{"compound": "Zn2InTi2TaO10", "space_group": "#57", "method": "r2SCANh", "magnetic moment per atom [μ_B/atom]": 0.00}
{"compound": "NaTaSiO5", "space_group": "#15", "method": "r2SCAN meta-GGA", "magnetic moment per atom [μ_B/atom]": 0.00}
{"compound": "Fe4BAs2", "space_group": "#140", "method": "r2SCAN meta-GGA", "bulk elastic modulus [GPa]": 122}
{"compound": "Li4Sr4Sb3As", "space_group": "Pm", "method": "r2SCANh", "average volume per atom [Å3/atom]": 26.4}